Computed values

Crystal, Symmetry, System, Functional, Remark, "Near-Fermi-level density of states (DOS, window half-width ≈ 0.2 eV) [states/eV per atom]"
Al4Cu3GeLa2, "P-4m2, #115", in the unit cell of La2Au3Al4Ge, HSEsol+SOC, -, 0.336
Cu2Ga2La, "P4/nmm, #129", in the unit cell of LaIr2Ga2, SCAN, -, 0.587
CaLaSn4, "F-43m, #216", -, r2SCAN, doubtful, 0.644
Al2Ir2La, "I4/mmm, #139", -, SOGGA, -, 0.505